Ru2WGa in No. 225
functional: r²SCAN
site-resolved magnetic moment (Ru): 0.25 μ_B
site-resolved magnetic moment (W): 0.11 μ_B